Simulation summary

La2Ga2Al5 (P4/mmm, #123) by r2SCAN meta-GGA -> theoretical band gap 0.00 eV
Bi2Ta3S6 (P63/mcm, #193) by r2SCAN meta-GGA -> plasma frequency 2.48 eV, rms Fermi velocity 4.28 ×10⁵ m/s, resistivity times mean free path 35.8 ×10⁻¹⁶ Ω m², lowest plasma frequency 2.35 eV, highest plasma frequency 2.54 eV, resistivity times mean free path along best axis 30.3 ×10⁻¹⁶ Ω m²